DFT results

Q: What does r2SCAN+rVV10 give for the reaction Si-H* + SiH3Cl → Si-SiH3* + HCl on Si(100) (2×1) reconstructed surface with every dimer atom capped by one H (lateral cell area: 1.18 nm²)?
A: The length of the new Si-Si bond in the product is 2.34 Å.

Q: What does r2SCAN+rVV10 give for tBuCOOH adsorbed on bare β-Mo2N(001) (0.69 intact molecules per nm²) (remark: the surface is metastable, as it has a lower form)?
A: The shortest bond from adsorbate C to surface Mo is 2.25 Å, the shortest bond from adsorbate O to surface Mo is 2.03 Å, the largest change in C-O bond length on adsorption is 0.207 Å, the largest change in C-C bond length on adsorption is 0.029 Å and the largest change in C-H bond length on adsorption is 0.011 Å.

Q: What does LAK ΔSCF on r2SCAN geometries give for an O atom (neighbours Zn at 1.89 Å (which has 5 O), Ga at 2.01 Å (5 O), In at 2.13 Å (5 O), Ga at 2.13 Å (5 O); 3.83 Å from the defect) at an O vacancy holding two H (charge 0; as two H on metals; the missing O was bonded to 2 In and 1 Ga; nearest metals In at 1.8 Å, Ga at 2.1 Å, In at 2.4 Å, Ga at 3.1 Å and Zn at 3.4 Å) in amorphous phase of In-Ga-Zn-O with 3:1:2 cation stoichiometry (remark: not checked against measurements; a learned potential made the glass; includes a lasting rearrangement of the glass)?
A: The core-level O 1s binding-energy shift (relative to its element's mean in the defect-free film) is 0.19 eV.

Q: What does r²SCAN give for antipolar orthorhombic (Pbca) ZrO2 with Si on 6.25% of the cation sites, with the dopants filling adjacent cation planes in turn, normal to the polar phase's c axis (Zr30Si2O64 cell at its equilibrium lattice parameters) (remark: not checked against measurements)?
A: The shortest edge of the pseudocubic cell is 5.045 Å, the middle edge of the pseudocubic cell is 5.095 Å and the longest edge of the pseudocubic cell is 5.284 Å.

Task: estimate the DD-PBE0 on HSE06 geometries result for O-site Se (Se_O) in monoclinic indium gallium zinc oxide (InGaZnO4) in No. 10 (Ga and Zn ordered in rows, charge +1, spin 1/2, on the O site with 2 Ga and 2 Zn at a mean 2.03 Å, about Cs symmetry, nucleus: In with 6 O at 2.12 to 2.27 Å, 3.44 Å from the atom with the most spin) (remark: this charge is never the stable one; the isotropic part lacks core polarization).
Answer: isotropic ¹¹⁵In hyperfine coupling a -30.7 MHz and axial ¹¹⁵In hyperfine coupling b (A∥ = a + 2b) -0.62 MHz

Q: What does r2SCAN+rVV10 give for parallel-stacked bilayer BN (Ab Bc registry) (biaxially strained by +2%, stacking written from the bottom layer up, anion sites capitalized) (remark: not checked against measurements)?
A: The interlayer spacing between the facing atomic planes is 3.294 Å, the electrostatic potential step (vacuum above minus below) is 127.4 mV, the interlayer shear mode of rigid layers is 37.2 cm-1, the interlayer breathing mode of rigid layers is 87.4 cm-1, the mean electrostatic potential at the upper layer's atoms minus the lower's is 124.2 mV and the electron transfer from the lower layer to the upper is -3.29 ×10¹² cm⁻².

Task: estimate the B2GP-PLYP-D3(BJ)//ωB97X-D3(BJ) result for the gas-phase dissociative ionization e⁻ + MoCl(PMe3)2 → MoCl(PMe3) + PMe3⁺ + 2 e⁻ (remark: not checked against measurements).
Answer: thermochemical threshold energy at 0 K 8.87 eV

Task: estimate the r2SCAN+rVV10 result for 1-dimethylamino-2-propanol adsorbed on α-cristobalite SiO2(101) with 4.9 single silanols per nm² (coverage 0.61 per nm², intact) (remark: this method missed its lab check).
Answer: adsorption energy (negative if bound) -1.23 eV